First-principles data

crystal, symmetry, functional, electronic density of states near the Fermi level (within about 0.4 eV) [states/eV per atom]
tetragonal BaSrIn2Al2, P4mm, HSE06, 0.241